Simulation summary

DFT-PBEsol gives L10 IrV [P4/mmm] a density of states within about 0.4 eV of the Fermi energy of 1.056 states/eV per atom.